Calculations on a sheet of dehydroxylated pyrophyllite (Al2Si4O11) (P-1, triclinic) (1-layer slab) with LDA yield an ionization energy of 7.20 eV.